formula	symmetry	system	method	remark	result
hexagonal ordered InSe<sub>0.5</sub>S<sub>0.5</sub>	P-6m2	under biaxial strain of +3% in the (0001) plane, other dimensions fixed	PET-MAD-S 1.6+D3(BJ) (machine-learned potential)	-	strain energy 14.30 meV/atom; direction-averaged in-plane stress σ<sub>ip</sub> (positive for tension) 2.554 GPa
KYS2	R-3m	-1.5% uniaxial strain along [1-100]	MACE-MPA-0 (machine-learned potential)	-	strain energy 1.372 meV/atom; tension-positive uniaxial stress -1.107 GPa
B2 CoGa	Pm-3m	-	LDA	-	DOS within ~0.2 eV of E<sub>F</sub> 0.664 states/eV per atom; mean Fermi velocity ⟨v<sub>F</sub>⟩ 2.505 10⁵ m/s
BeZnSeTe	P3m1	+3% biaxial strain in the (0001) plane	PBEsol	-	ε<sub>⊥</sub> (normal to the (0001) plane) -1.386 %
tetragonal AgAuRe<sub>2</sub>O<sub>8</sub> (silver gold rhenium oxide)	I-4	-	PBEsol	-	a 5.392 Å; c lattice constant 11.17 Å; mass density 8.239 g/cc; ⟨d<sub>NN</sub>⟩ 1.863 Å
Ru3Rh2	C2/m	+6.75% shear strain between [001] and [010]	PBEsol	-	DOS within ~0.2 eV of E<sub>F</sub> 1.022 states/eV per atom
rhombohedral MgZnNBr	R3m	-	LDA	-	electron effective mass m* 0.15 m₀
trigonal ordered In<sub>0.5</sub>Ga<sub>0.5</sub>Se	P3m1	+3% axial strain in the [11-20] direction	PET-MAD-S 1.6+D3(BJ) (machine-learned potential)	-	volume per atom 27.1 Å3/atom
Ta2Mo3C5	P-6m2	-	PBEsol	-	ΔE<sub>f</sub> -0.24 eV atom⁻¹
Hf6ZrC4N3	R3m	-	PET-OMat-S (machine-learned potential)	without LO-TO splitting	highest optical phonon frequency at Γ 679 cm⁻¹
monoclinic GST	Cm	biaxially strained by +3.6% in the (100) plane	r2SCAN	doubtful	strain energy 15.37 meV/atom
orthorhombic PbBi<sub>2</sub>ZrO<sub>6</sub> (lead bismuth zirconium oxide)	Pmm2	-	r2SCAN	-	calculated energy band gap 1.35 eV
orthorhombic iron diantimonide	Pnnm	biaxially strained by -1.5% in the (010) plane	PBEsol	-	maximum first-shell Sb–neighbour separation r<sub>max</sub> 2.529 Å; ε<sub>⊥</sub> (normal to the (010) plane) 0.600 %
WRhCd2	Fm-3m	-	LDA	doubtful: it includes the strain energy of another functional's geometry	ΔE<sub>f</sub> 0.71 eV atom⁻¹
tetragonal ordered In<sub>0.5</sub>Ga<sub>0.5</sub>N	P-4m2	-	GFN1-xTB (tight binding)	-	isotropic shear modulus μ (Hill approximation) 39.67 GPa; E<sub>VRH</sub> 103.4 GPa; C<sub>11</sub> 150.1 GPa; C<sub>12</sub> 44.82 GPa; C<sub>13</sub> 69.54 GPa; C<sub>33</sub> 118.7 GPa
VPtTe4	P2/m	-	LDA	-	DOS within ~0.2 eV of E<sub>F</sub> 0.668 states/eV per atom; spin polarisation near the Fermi level 44.20 %; largest on-site spin moment 1.413 Bohr magnetons
orthorhombic Pd<sub>4</sub>S<sub>5</sub>F<sub>3</sub>	Imm2	-	PBE	-	calculated energy band gap 0.00 eV
cubic Cs3AlF6	Fm-3m	+2% uniaxial strain along [111]	r2SCAN	-	strain energy 0.332 meV/atom; tension-positive uniaxial stress 0.222 GPa
Al2S2Se	P-3m1	-	PBE+D3(BJ)	-	electron effective mass m* 0.24 m₀
α-lead(II) oxide	P4/nmm	biaxially strained by -1.5% in the (001) plane	LDA	-	lowest optical phonon frequency at Γ (imaginary shown as negative) 91.56 cm⁻¹
AuIn4	Ccce	-	MACE-MPA-0 (machine-learned potential)	-	lowest optical phonon frequency at Γ (imaginary shown as negative) 32.30 cm⁻¹
rhombohedral Li<sub>8</sub>HfO<sub>6</sub> (lithium hafnium oxide)	R-3	biaxially strained by +0.8% in the (0001) plane	PBEsol	-	a 5.486 Å; c lattice constant 15.28 Å; mass density 4.128 g/cc; ⟨d<sub>NN</sub>⟩ 1.935 Å; shortest O–neighbor distance in the first coordination shell 1.888 Å; maximum first-shell O–neighbour separation r<sub>max</sub> 2.406 Å
orthorhombic Sc<sub>4</sub>YN<sub>5</sub> (scandium yttrium nitride)	Immm	-	HSE03	-	calculated energy band gap 0.75 eV
Ag2ZnSnS4	I-4	-	SevenNet-0 (machine-learned potential)	-	bulk modulus B<sub>0</sub> 51 GPa
GeSiAs2O	Cc	-	r2SCAN	-	hole effective mass m<sub>h</sub>* harmonically averaged over directions 0.525 m₀
HgCr2O5	Cmcm	-	PBE+U	-	volume per atom 14.6 Å3/atom
trigonal Mg<sub>2</sub>PI	P3m1	-	PBEsol	-	calculated minimum direct energy gap 1.067 eV
rhombohedral Cd<sub>3</sub>Mg<sub>4</sub>S<sub>4</sub>Se<sub>3</sub>	R3m	biaxially strained by +2.4% in the (11-20) plane	PET-OMat-S (machine-learned potential)	-	strain energy 7.625 meV/atom; direction-averaged in-plane stress σ<sub>ip</sub> (positive for tension) 1.948 GPa
HfMn4P2	Pmn21	-	PBE	-	net magnetization 0.00 Bohr magnetons per atom
hexagonal InNbC<sub>2</sub> (indium niobium carbide)	P6<sub>3</sub>mc	-	PBEsol	doubtful	static dielectric constant ε<sub>0</sub> 25.9
monoclinic Pt-Ag-Cu compound Pt<sub>2</sub>AgCu<sub>3</sub>	Pm	-	PBEsol	-	ΔE<sub>f</sub> -0.06 eV atom⁻¹
In4TeSe2S	P3m1	-	PET-OMat-S+D3(BJ) (machine-learned potential)	-	bulk modulus B<sub>0</sub> 28 GPa